When interstitial F (F_i) in alpha-quartz silica (charge 0, spin 1/2, about C1 symmetry, nucleus: Si with 4 O at 1.60 to 1.68 Å, 1.68 Å from the atom with the most spin) is calculated with r²SCAN on HSE06 geometries (remark: the isotropic part lacks core polarization), the ²⁹Si isotropic hf coupling (Axx + Ayy + Azz)/3 is 31.4 MHz and the anisotropic HF interaction constant b for ²⁹Si (defined by A∥ = a + 2b) is -0.47 MHz.

When interstitial Fe (Fe_i) in zinc-blende SiGe (an ordered alloy, charge 0, spin 1, about Td symmetry, nucleus: Si with 4 Ge at 2.40 Å, 8.2 Å from the atom with the most spin, mean of 24 alike) is calculated with DD-PBE0 on HSE06 geometries (remark: the isotropic part lacks core polarization), the ²⁹Si isotropic hf coupling (Axx + Ayy + Azz)/3 is 0.88 MHz and the anisotropic HF interaction constant b for ²⁹Si (defined by A∥ = a + 2b) is -0.07 MHz.